Computed values

| compound | symmetry | system | functional | surface energy γ [J m⁻²] |
|---|---|---|---|---|
| CaPtCuGa<sub>2</sub> | P4/nmm | (100) surface plane, 8.5-Å-thick slab | DFT-r2SCAN | 1.10 |